DFT results

Calculations on a C atom (bonded to H, N and C, and to Zr of the surface) of intact adsorbed pyrrole on hydroxylated monoclinic ZrO2(-111) surface (4.5 bridging OH/nm²) (surface coverage 0.75 nm⁻²) with r2SCAN+rVV10 yield a bond length C-H of 1.08 Å, a bond length C-N of 1.37 Å, a bond length C-C of 1.39 Å, a bond length C-Zr (to the surface) of 2.88 Å and a height above the adsorbate-free surface's top heavy atom of 1.2 Å. Calculations on an O atom (bonded to 4 In at 2.13 to 2.53 Å) in amorphous ternary oxide containing indium and zinc in a mole ratio of 1 to 2 (sample 3, generated by quenching, no defect introduced) with LAK on r2SCAN geometries (remark: such values missed their lab check; a learned potential made the glass) yield a quadrupole coupling C_Q of ¹⁷O of 2.15 MHz. Calculations on the tantalum–nitrogen complex (TaHf–NO) in ordered Hf0.5Zr0.5O2 (No. 7) (ordered alloy, ground-state structure in each charge state) with r²SCAN (remark: not checked against measurements) yield a lowest principal value of the elastic dipole (positive if it expands the crystal) (charge -2, Fermi level at the valence band top) of 0.9 eV, a middle principal value of the elastic dipole (positive if it expands the crystal) (charge -2, Fermi level at the valence band top) of 8.2 eV and a highest principal value of the elastic dipole (positive if it expands the crystal) (charge -2, Fermi level at the valence band top) of 13.4 eV. With r²SCAN, we obtain for the recoil ejection of HfCl from the surface of aminated monoclinic HfO2(001), with 3.8 bridging NH2 and 3.8 bridging OH per nm², then modified (NH2 replaced by Cl: 3.8 per nm²) (kick along the outward normal to the entire HfCl group with the ligands it shares with neighbours, 5 Hf–O and 1 Cl–Hf surface bonds, Hf 2.26 Å beneath the top atom, cell area 1.06 nm², 0 K) a mean length of its Hf-O bonds to the surface (before the kick) of 2.10 Å, a length of its Cl-Hf bond to the surface (before the kick) of 3.06 Å, a Hf-Cl bond length within the group (before the kick) of 2.45 Å, a total Bader charge of the group (before the kick) of 1.90 e, a Bader charge of the kicked Hf (before the kick) of 2.58 e and a mean Bader charge of the Hf bonded to it (before the kick) of 2.61 e.